{"compound": "rock-salt boron phosphide", "method": "BLYP", "remark": "doubtful: it includes the strain energy of another functional's geometry", "energy relative to the zinc blende structure [meV/atom]": 1267}